Simulation summary

| Crystal | Symmetry | Theory | Average distance between Se and its 3 nearest neighbours [Å] | Average distance between Te and its 3 nearest neighbours [Å] |
|---|---|---|---|---|
| Ge4S2TeSe | Pc | rev-vdW-DF2 | 2.586 | 2.756 |